r2SCAN gives tetragonal In₂Rh₄CrSc in P4/mmm a volume of 16 Å³ per atom.

r2SCAN gives orthorhombic InCaCsO₃ in Cmcm a volume of 18 Å³ per atom.

r2SCAN gives orthorhombic Ir₆ZrSc₅ in Immm a volume of 17 Å³ per atom.

r2SCAN predicts that monoclinic NiV₃C in P2₁/m has a volume of 11 Å³ per atom.